In3Ca4 (space group R-3) by LDA -> electronic density of states near the Fermi level (within about 0.4 eV) 0.555 states/eV per atom
RuK4N6O12 (space group R-3), neutral point defect Vac_{K} (site 2 of 2), 46-atom host supercell, chemical potentials taken from the elemental phases by r2SCAN+D3(BJ) -> formation energy E_f 4.9 eV
NiFe3(0001) (space group R-3m), 6.5-Å-thick slab by HSE06 (remark: doubtful: it includes the strain energy of another functional's geometry) -> specific surface energy 2.1 J/m^2
Cd5PbS3Te3 (space group Cm), neutral point defect Vac_{S} (site 2 of 3), 36-atom host supercell, chemical potentials taken from the elemental phases by r2SCAN+rVV10 -> formation energy E_f 3.4 eV
SnPd2BaSb(100) (space group P4/nmm), 4.7-Å-thick slab by PBEsol+DMFT -> calculated energy gap 0.0 eV
TiV3 (space group P4/nmm), (100) surface, 7.5 Å film by HSE06 (remark: doubtful: it includes the strain energy of another functional's geometry) -> specific surface energy 2.2 J/m^2
RhSc3 (space group Pnma) by PBEsol -> elastic-constant Debye temperature T_D 278.2 K
MgVI4, neutral I vacancy (next to 2 Mg and 1 V) in a sheet, 36-atom cell by HSE06 -> calculated max. energy gap near E_F 1.430 eV, calculated highest occupied to lowest unoccupied eigenvalue gap 1.430 eV, M_tot per cell 19 Bohr magnetons, maximum spin magnetic moment on a single atom 3.139 Bohr magnetons
As2Se3 (space group C2/m), point defect Te_{As} (3-fold site), with 12.5% tellurium by r2SCAN+rVV10 -> calculated max. energy gap near E_F 0.304 eV, calculated highest occupied to lowest unoccupied eigenvalue gap 0.000 eV [measured: undoped As2Se3 (amorphous): optical gap = 1.8 eV (300 K, optical absorption)]
Ga3Rh2Ru(10-10) (space group P-3m1), 11.0-Å-thick slab by PBEsol -> specific surface energy 2.2 J/m^2
Cd4Na4As3P (space group P-43m) by HSE06 -> V/N 23 Å³ per atom
PdGdSb, (10-10)-cut slab, ca. 8 Å thick, outermost palladium exchanged for gold by PBEsol -> magnetic moment per atom 2.4 μ_B/atom
Cd2Pb3S5 (space group C2/m), neutral point defect Vac_{S} (site 3 of 3), 30-atom host supercell, chemical potentials taken from the elemental phases by vdW-DF2 (remark: doubtful: it includes the strain energy of another functional's geometry) -> formation energy E_f 1.8 eV
BaTiAs2O8 (space group P-3), neutral Ti interstitial, 36-atom cell by HSE06 -> calculated max. energy gap near E_F 3.050 eV, calculated highest occupied to lowest unoccupied eigenvalue gap 3.050 eV
CuFeSb (space group R3m), (11-20) surface, 6.1 Å film by r2SCAN (remark: doubtful: the cells may differ in a second way, such as a distortion that only some of them made, so their differences needn't come from the stated change) -> magnetic moment per atom 0.9 μ_B/atom
Ni5Co3 (space group Pmm2), neutral point defect Vac_{Co} (site 1 of 3), periodic cell with 32 atoms by r2SCAN -> mean outward displacement of first-shell atoms from the defect site -0.024 Å, maximum host-atom displacement Δr_max 0.039 Å
Y5Ge3 (space group P63/mcm), point defect Al_{Ge}, on 1 of 12 sublattice sites by r2SCAN+rVV10 -> energy of substitution 1.6 eV
HgCdSSe(100) (space group Pmn21), 6.3-Å-thick slab by PBEsol -> IP 5.8 eV
La4Zr3O12 (space group R-3), neutral O vacancy (3-fold site), 38-atom cell, from the pure elements by PBEsol -> formation energy E_f 6.3 eV
Ge2Si5 (space group C2/m), (100) surface, 15.7 Å film, hydrogen-capped by PBEsol -> CBM depth below vacuum 3.8 eV
Ga3Mg(111) (space group Pm-3m), 9.5-Å-thick slab by HSE06 (remark: doubtful: it includes the strain energy of another functional's geometry) -> specific surface energy 0.5 J/m^2
HgCd4Se2Te3 (space group Cm), point defect Bi_{Te} (site 2 of 3), on 1 of 9 sublattice sites by HSE06 (remark: doubtful) -> M_tot per cell 0.000 Bohr magnetons, maximum spin magnetic moment on a single atom 0.000 Bohr magnetons
Fr2AsCl5 (space group I4mm), neutral point defect Vac_{Cl} (site 1 of 2), 32-atom host supercell, chemical potentials taken from the elemental phases by r2SCAN -> formation energy E_f 2.1 eV
NiCo4(110) (space group I4/m), 7.7-Å-thick slab by r2SCAN (remark: doubtful: it includes the strain energy of another functional's geometry) -> specific surface energy 2.7 J/m^2
Al2InPSb2 (space group P3m1), neutral point defect Al_{Sb} (next to 1 Al and 3 In), 54-atom host supercell, chemical potentials taken from the elemental phases by rev-vdW-DF2 (remark: doubtful: it includes the strain energy of another functional's geometry) -> formation energy E_f 0.7 eV
Ta9Mo (space group C2/m) by MACE-MPA-0 (machine-learned potential) -> modulus of rigidity (Hill average) 40.78 GPa, Hill-averaged Young's modulus 115.1 GPa, highest Γ-point phonon frequency of the simulation cell 166.1 cm-1, Poisson's ratio from the Hill-averaged bulk and shear moduli 0.411, longitudinal sound speed in the polycrystalline material 4.111 km/s, transverse sound velocity v_t of the polycrystalline aggregate 1.599 km/s
SnKF3 (space group P21/m) by PBEsol -> calculated max. energy gap near E_F 3.505 eV, calculated highest occupied to lowest unoccupied eigenvalue gap 3.505 eV
Zn3Pd2Sr2 (space group C2/m), neutral point defect Vac_{Zn} (4-fold site), periodic cell with 28 atoms by PBEsol -> electronic density of states near the Fermi level (within about 0.4 eV) 0.449 states/eV per atom
Ni20Fe3B6 (space group Fm-3m), neutral point defect B_{Ni} (12-fold site), periodic cell with 29 atoms by PBEsol+DMFT -> maximum long-time d-shell magnetic moment in the paramagnetic phase 2.778 Bohr magnetons, instantaneous d-shell moment (maximum over sites) 2.929 Bohr magnetons
Ca2CoNiN2 (space group Pmmm), Os substituting for Co, 1 in 4 by r2SCAN (remark: doubtful: the cells may be in different spin or electronic states, so their differences needn't come from the stated change) -> energy of substitution 0.0 eV
NbScGe(001) (space group I4/mmm), 14.8-Å-thick slab by HSE12 -> electronic density of states near the Fermi level (within about 0.2 eV) 0.516 states/eV per atom
Pd6Fe2V (space group Fmmm) by MS0 (remark: doubtful) -> electronic density of states near the Fermi level (within about 0.2 eV) 0.586 states/eV per atom, electron spin polarization in an energy window around E_F -45.44 %, maximum spin magnetic moment on a single atom 3.326 Bohr magnetons